Computed values

| Compound | Symmetry | System | Theory | Remark | ²⁹Si isotropic hf coupling (A$_{xx}$ + A$_{yy}$ + A$_{zz}$)/3 [MHz] | ²⁹Si anisotropic hyperfine parameter b (with A∥ = a + 2b) [MHz] |
|---|---|---|---|---|---|---|
| 4H-SiC | P63mc | Cl on C's site next to interstitial F, 4H polytype, charge +1, spin 1/2, on the hexagonal site of C, about C1 symmetry, nucleus: Si with 4 C at 1.87 to 1.90 Å, 3.15 Å from the atom with the most spin | DD-PBE0 on HSE06 geometries | the isotropic part lacks core polarization | -25.1 | -1.21 |
| Si-I | - | Mn interstitial defect neighboring a substitutional Au dopant (Mn$_\text{i}$–Au$_\text{Si}$), charge +1, spin 3/2, about C3v symmetry, nucleus: Si with 3 Si at 2.35 to 2.37 Å, 1 Au at 2.50 Å and 1 Mn at 2.72 Å, 2.72 Å from the atom with the most spin, mean of 3 alike | DD-PBE0 on HSE06 geometries | may be spin-contaminated; sensitive to the k-mesh; the isotropic part lacks core polarization | 19.6 | 6.62 |